| Compound | Space group | Method | Shear elastic modulus [GPa] | Elastic modulus (E) [GPa] |
|---|---|---|---|---|
| NaBa<sub>3</sub>NbO<sub>6</sub> | #167 | r2SCAN | 43 | 112 |
| Hf<sub>12</sub>N<sub>13</sub> | #148 | r2SCAN | 171 | 423 |
| Cs2NaYH3F3 | R3m | r2SCAN | 16 | 40 |
| Ca<sub>6</sub>Ni<sub>16</sub>Si<sub>7</sub> | #160 | r2SCAN | 50 | 133 |
| Ag<sub>2</sub>CrO<sub>2</sub> | #164 | r2SCAN | 44 | 119 |
| ScTaN | #129 | r2SCAN | 105 | 269 |
| mercury polonide (HgPo) | #216 | r2SCAN+rVV10 | 10 | 28 |
| Rb4Ag2H3I4F5 | P1 | r2SCAN+rVV10 | 6 | 16 |
| AcTaO<sub>4</sub> | #88 | r2SCAN | 32 | 88 |
| copper germanide (Cu<sub>3</sub>Ge) | #194 | r2SCAN | 49 | 133 |
| Y<sub>2</sub>MgNiO<sub>6</sub> | #14 | r2SCAN | 98 | 249 |
| Hf10C6As5 | P2/m | r2SCAN | 85 | 216 |